crystal; symmetry; functional; remark; heat of formation [eV/atom]
tetragonal MgCd2HgTe4; P-42m, tetragonal; r²SCAN; -; -0.59
trigonal La3Sb2S; P-3m1, trigonal; PBEsol; -; -1.56
trigonal ZrTi3Sb2P2; P3m1, trigonal; LDA; doubtful: it includes the strain energy of another functional's geometry; -1.05
trigonal ZrSn2S2Se4; P-3m1, trigonal; optB88-vdW; -; -0.72
hexagonal Ta3Co2In3; P-62m, hexagonal; MACE-MPA-0 (machine-learned potential); -; 0.01
tetragonal Zr2MoAg; P4/mmm, tetragonal; PBEsol; -; -0.11
tetragonal BeAg2SnTe4; I-42m, tetragonal; HSE06; -; -0.26
delafossite CuGaO2; R-3m; HSE06; doubtful: it includes the strain energy of another functional's geometry; -1.43
Sr2Si3Al; P-6m2; r2SCAN+SOC; -; -0.42
Ag2CuSbTe4; I-42m; r2SCAN+SOC; -; -0.05
cubic NaPbIrH6; F-43m, cubic; LDA; -; -0.28
L12 MnNi3; Pm-3m, cubic; PBEsol; -; -0.09
monoclinic La2YF3At6; Cm, monoclinic; r2SCAN+rVV10; -; -2.67
hexagonal LaIrGe; P-6m2, hexagonal; HSE06; -; -0.87
hexagonal Mg2In; P-62m, hexagonal; PET-MAD-S 1.6 (machine-learned potential); doubtful: it relaxed to a cell whose proportions differ from the given one's by over 8%; -0.14
rhombohedral Ta2CAs; R3m, rhombohedral; PBEsol; -; -0.62
triclinic AlGaNP; P1, triclinic; r²SCAN; doubtful: it includes the strain energy of another functional's geometry; -0.56
KRuF6; R-3; AM05; doubtful: it relaxed to a cell whose proportions differ from the given one's by over 8%; -2.18
Mg2VI6; P-31m; r2SCAN+D3(BJ); -; -1.34
tetragonal Sr3Cr2O6; I4/mmm, tetragonal; BEEF-vdW; doubtful: it includes the strain energy of another functional's geometry; -2.51
Cs5AgO2Te; P4/mmm; PBEsol; -; -1.01
hexagonal LaInO3; P63/mmc, hexagonal; r²SCAN; -; -2.77
tetragonal RePt3; I4/mmm, tetragonal; r²SCAN; -; -0.04
Mo5WCo2; P-4m2; PBEsol; -; 0.06